Calculations on a freestanding NW (wire axis ∥ [100], D = 1.15 nm) of tetragonal ZrAl₃ (I4/mmm) (D023 structure, 24 atoms per repeat, as Al18Zr6) with RPBE on rescaled r2SCAN geometries (remark: this method missed its lab check on elements' work functions) yield a work function Φ of 3.86 eV.